crystal  space group  functional  softest optical mode frequency at q = 0 (negative if unstable) [cm⁻¹]  mean electronic dielectric constant ε_∞  n_∞ (orientational average)  extraordinary minus ordinary refractive index  measured
hexagonal yttrium(III) oxide  P-3m1  DFT (LDA)  145.3  4.498  2.121  -0.041  Y2O3 (Ia-3): electronic permittivity = 3.72 (square of refractive index), refractive index = 1.87 (at 5000 nm)